Simulation summary

| crystal | symmetry | system | method | remark | result |
|---|---|---|---|---|---|
| hexagonal Cr3N | P6322 | biaxial ε∥ = -4.5%, (0001) plane | HSE12s | - | lowest optical phonon at the zone centre (negative if imaginary) -70.86 cm⁻¹ |
| YAuSn | P63mc | - | r²SCAN | - | lowest optical phonon at the zone centre (negative if imaginary) 63.09 cm⁻¹ |
| monoclinic Ca3S2BrCl | Cm | - | HSE | - | lowest optical phonon at the zone centre (negative if imaginary) 82.00 cm⁻¹ |
| orthorhombic ZrSe5 | Cmcm | -0.8% uniaxial strain parallel to [001] | r2SCAN+D3(BJ) | doubtful | lowest optical phonon at the zone centre (negative if imaginary) -59.14 cm⁻¹ |
| monoclinic Sn2Pt2S7Te | Cm | under +5.4% shear between [001] and [010] | HSE | - | lowest optical phonon at the zone centre (negative if imaginary) 71.28 cm⁻¹ |
| NbNiSi | Imma | - | HSE | - | lowest optical phonon at the zone centre (negative if imaginary) 137.7 cm⁻¹ |
| rhombohedral Sr2AuO2I | R-3m | - | r²SCAN | - | lowest optical phonon at the zone centre (negative if imaginary) 51.18 cm⁻¹; mean electronic relative permittivity 3.909; long-wavelength refractive index (mean over directions) 1.977; birefringence (extraordinary less ordinary index) 0.030 |
| trigonal Pt3CuAl2 | P3m1 | lattice fixed to that of Ag3CuAl2 | GGA-PBEsol | - | lowest optical phonon at the zone centre (negative if imaginary) 17.89 cm⁻¹ |